DFT results

When CsIrS2 [R-3m, No. 166] is calculated with DFT (PBEsol), the elastic modulus C13 is 43.22 GPa, the elastic modulus C33 is 99.77 GPa, the elastic modulus C44 is 40.14 GPa, the VRH Poisson's ratio is 0.257, the polycrystalline longitudinal sound velocity is 4.299 km s⁻¹ and the transverse wave speed c_T in a polycrystalline solid is 2.458 km s⁻¹. We ran DFT (PBEsol) on Ag2AlBa [R-3m, No. 166] and found that its elastic modulus C13 is 22.41 GPa, its elastic modulus C33 is 66.86 GPa, its elastic modulus C44 is 11.01 GPa, its free-carrier plasma energy averaged over all directions is 5.096 eV, its ab-plane unscreened plasma frequency is 5.974 eV and its Drude plasma frequency for light polarized along c is 2.553 eV. We ran DFT (PBEsol) on Au3MgMn2 [P4/mmm, No. 123] (remark: not the ground state) and found that its elastic modulus C13 is 109.2 GPa, its elastic modulus C33 is 135.2 GPa, its elastic modulus C44 is 70.99 GPa, its maximum site-projected spin moment is 3.922 μB and its VRH Poisson's ratio is 0.362. When CaCs2F2H2 [I4/mmm, No. 139] is calculated with BEEF-vdW, the elastic modulus C13 is 8.49 GPa, the elastic modulus C33 is 27.93 GPa, the elastic modulus C44 is 7.86 GPa, the VRH Poisson's ratio is 0.248, the polycrystalline longitudinal sound velocity is 3.287 km s⁻¹ and the transverse wave speed c_T in a polycrystalline solid is 1.903 km s⁻¹.